compound	symmetry	method	remark	energy of the first plasmon for the polarisation of highest conductivity or averaged over polarisations [eV]
Ta11W5	No. 6	r2SCAN, for the best-conducting or the mean polarisation	above a zero of ε1 at 1.86 eV that is too damped to count	23.39
Sc3Sb2Se	Immm	r2SCAN, for the best-conducting or the mean polarisation	above a zero of ε1 at 0.93 eV that is too damped to count	16.60
Zr5Zn4	No. 139	r2SCAN, for the best-conducting or the mean polarisation	above a zero of ε1 at 0.48 eV that is too damped to count	15.41
La3Sn4	Cmcm	r2SCAN, for the best-conducting or the mean polarisation	above a zero of ε1 at 0.32 eV that is too damped to count	12.76
Mn3Al10	P63/mmc	r2SCAN, for the best-conducting or the mean polarisation	above a zero of ε1 at 0.95 eV that is too damped to count	17.48
Ta8Al	No. 148	r2SCAN+D4, for the best-conducting or the mean polarisation	above a zero of ε1 at 2.64 eV that is too damped to count	21.22
Sc4TiN5	No. 139	r2SCAN+rVV10, for the best-conducting or the mean polarisation	-	1.31
Ta4Fe4Si7	No. 139	r2SCAN, for the best-conducting or the mean polarisation	above a zero of ε1 at 0.64 eV that is too damped to count	21.43